Calculated properties

1. fluorinated monoclinic HfO₂(001) surface with 7.6 bridging F atoms per nm², Cl atom (bonded to Ti, and to Hf of the surface; one of 2 alike) of intact adsorbed TiCl4, surface concentration Γ = 0.95 nm⁻²: r²SCAN+rVV10 (remark: one of several forms of this termination; the surface is metastable, as it has a lower form) r(Cl-Ti) 2.38 angstrom, d(Cl–Hf_surf) 2.69 angstrom, height above the topmost non-hydrogen atom of the adsorbate-free surface 1.3 angstrom